Computed values

trigonal VWSe2Te2 (space group P3m1, no. 156), on the lattice of TaWSe2Te2 by rVV10 -> density of states within about 0.2 eV of the Fermi level 0.252 states/eV per atom, spin polarisation near the Fermi level -58.64 %, largest spin moment on one atom 0.917 μB
tetragonal LaNaOSe (space group P4/nmm, no. 129) by LDA -> formation energy -2.4 eV per atom